Simulation summary

compound  symmetry  system  theory  remark  result
V-for-W substitution in amorphous W$_{50}$Si$_{20}$N$_{30}$  -  avg. over sites  DFT-r2SCAN  a learned potential made the glass  net Bader charge of V 1.26 e; V$_B$(V) 9.6 Å³; magnetic moment on V 0.2 Bohr magnetons; nearest-neighbor distance of V 1.94 Å
dinickel silicide  Pnma, #62  added V atom, kick-out configuration on an Ni site  DFT-r2SCAN  -  V Bader charge 1.10 e; magnetic moment on the V atom 1.50 Bohr magnetons; relaxation volume 22.5 Å³; shortest V-Si interatomic distance 2.46 Å; shortest V-Ni interatomic distance 2.59 Å
titanium diboride  P6/mmm, #191  vacancy-mediated migration of vanadium, replacing titanium, with a titanium-site vacancy as its partner  DFT-r2SCAN  -  Bader charge on V in the most stable configuration 1.33 e; μ(V) in the lowest-energy state 0 Bohr magnetons; ground-state relaxation volume -4.4 Å³; shortest V-B distance in the lowest-energy state 2.34 Å; shortest V-Ti distance in the lowest-energy state 3.01 Å